Calculated properties

At the r2SCAN with spin–orbit coupling level, tetragonal K₅Te₃ [I4/m] (remark: The undoped crystal's own electrons and holes change the coefficient by 10 μV/K or more up to 10¹⁹ per cm³ at 300 K, up to 10²¹ at 600 K and up to 10²¹ at 900 K, and the second set's often at heavier doping and lower temperature too. Those values, of which some even have their sign reversed, hang on the gap, and on giving electrons and holes the same relaxation time. r2SCAN usually makes a gap too narrow. HSE06 gives these bands a gap of 0.75 eV; The holes are so heavy that they may hop rather than move in bands, which the calculation assumes) shows an undoped thermopower S at 300 K with relaxation time inversely proportional to the DOS of -650 uV/K, an undoped thermopower S at 600 K with relaxation time inversely proportional to the DOS of -358 uV/K and an undoped thermopower S at 900 K with relaxation time inversely proportional to the DOS of -256 uV/K. At the r2SCAN with spin–orbit coupling level, hexagonal Na₃P (remark: The undoped crystal's own electrons and holes change the coefficient by 10 μV/K or more up to 10¹⁸ per cm³ at 900 K, and the second set's often at heavier doping and lower temperature too. Those values hang on the gap, and on giving electrons and holes the same relaxation time. r2SCAN usually makes a gap too narrow. HSE06 gives these bands a gap of 1.08 eV) shows an undoped thermopower S at 600 K with relaxation time inversely proportional to the DOS of -752 uV/K and an undoped thermopower S at 900 K with relaxation time inversely proportional to the DOS of -476 uV/K. At the r2SCAN with spin–orbit coupling level, trigonal ordered MoTe₀.₅SeS₀.₅ [P3m1] (remark: The undoped crystal's own electrons and holes change the coefficient by 10 μV/K or more up to 10²⁰ per cm³ at 300 K, up to 10²⁰ at 600 K and up to 10²¹ at 900 K, and the second set's often at heavier doping and lower temperature too. Those values hang on the overlap, and on giving electrons and holes the same relaxation time. r2SCAN can close a real gap. HSE06 gives these bands no gap) shows an undoped thermopower S at 300 K with relaxation time inversely proportional to the DOS of -59 uV/K, an undoped thermopower S at 600 K with relaxation time inversely proportional to the DOS of -64 uV/K and an undoped thermopower S at 900 K with relaxation time inversely proportional to the DOS of -65 uV/K. At the r2SCAN with spin–orbit coupling level, cubic ordered In₀.₁₂₅Ga₀.₈₇₅As [F4̄3m] (remark: The undoped crystal's own electrons and holes change the coefficient by 10 μV/K or more up to 10¹⁸ per cm³ at 900 K, and the second set's often at heavier doping and lower temperature too. Those values hang on the gap, and on giving electrons and holes the same relaxation time. r2SCAN usually makes a gap too narrow. HSE06 gives these bands a gap of 1.00 eV) shows an undoped thermopower S at 600 K with relaxation time inversely proportional to the DOS of -446 uV/K and an undoped thermopower S at 900 K with relaxation time inversely proportional to the DOS of -285 uV/K. According to r2SCAN with spin–orbit coupling, Cu2SiSe3 [Cmc21] (remark: The undoped crystal's own electrons and holes change the coefficient by 10 μV/K or more up to 10¹⁸ per cm³ at 900 K, and the second set's often at heavier doping and lower temperature too. Those values hang on the gap, and on giving electrons and holes the same relaxation time. r2SCAN usually makes a gap too narrow. HSE06 gives these bands a gap of 1.68 eV) has an undoped thermopower S at 600 K with relaxation time inversely proportional to the DOS of -735 uV/K and an undoped thermopower S at 900 K with relaxation time inversely proportional to the DOS of -483 uV/K. At the r2SCAN with spin–orbit coupling level, tetragonal MgBeSn₂P₄ [I4̄] shows an undoped thermopower S at 900 K with relaxation time inversely proportional to the DOS of -313 uV/K. At the r2SCAN with spin–orbit coupling level, arsenopyrite-type FeSbS (remark: The undoped crystal's own electrons and holes change the coefficient by 10 μV/K or more up to 10¹⁸ per cm³ at 600 K and up to 10²⁰ at 900 K, and the second set's often at heavier doping and lower temperature too. Those values, of which some even have their sign reversed, hang on the gap, and on giving electrons and holes the same relaxation time. r2SCAN usually makes a gap too narrow) shows an undoped thermopower S at 600 K with relaxation time inversely proportional to the DOS of 132 uV/K and an undoped thermopower S at 900 K with relaxation time inversely proportional to the DOS of -95 uV/K. At the r2SCAN with spin–orbit coupling level, GaAlO2 [R-3m] (remark: The undoped crystal's own electrons and holes change the coefficient by 10 μV/K or more up to 10¹⁹ per cm³ at 300 K, up to 10²⁰ at 600 K and up to 10²⁰ at 900 K, and the second set's often at heavier doping and lower temperature too. Those values hang on the overlap, and on giving electrons and holes the same relaxation time. r2SCAN can close a real gap. HSE06 gives these bands a gap of 0.08 eV) shows an undoped thermopower S at 300 K with relaxation time inversely proportional to the DOS of 113 uV/K, an undoped thermopower S at 600 K with relaxation time inversely proportional to the DOS of 94 uV/K and an undoped thermopower S at 900 K with relaxation time inversely proportional to the DOS of 79 uV/K. According to r2SCAN with spin–orbit coupling, Ga3AsSe3 [Cm] (remark: The undoped crystal's own electrons and holes change the coefficient by 10 μV/K or more up to 10¹⁸ per cm³ at 900 K, and the second set's often at heavier doping and lower temperature too. Those values hang on the gap, and on giving electrons and holes the same relaxation time. r2SCAN usually makes a gap too narrow. HSE06 gives these bands a gap of 1.31 eV) has an undoped thermopower S at 600 K with relaxation time inversely proportional to the DOS of -646 uV/K and an undoped thermopower S at 900 K with relaxation time inversely proportional to the DOS of -421 uV/K. According to HSE06 with spin–orbit coupling, orthorhombic SiSe [Cmc2₁] has an undoped thermopower S at 600 K with relaxation time inversely proportional to the DOS of -526 uV/K and an undoped thermopower S at 900 K with relaxation time inversely proportional to the DOS of -341 uV/K. At the HSE06 with spin–orbit coupling level, trigonal Ge₂As₂Te₅ [P3̄m1] shows an undoped thermopower S at 300 K with relaxation time inversely proportional to the DOS of -73 uV/K, an undoped thermopower S at 600 K with relaxation time inversely proportional to the DOS of -118 uV/K and an undoped thermopower S at 900 K with relaxation time inversely proportional to the DOS of -104 uV/K. At the HSE06 with spin–orbit coupling level, orthorhombic CuInTeS [I2₁2₁2₁] shows an undoped thermopower S at 600 K with relaxation time inversely proportional to the DOS of -585 uV/K and an undoped thermopower S at 900 K with relaxation time inversely proportional to the DOS of -401 uV/K.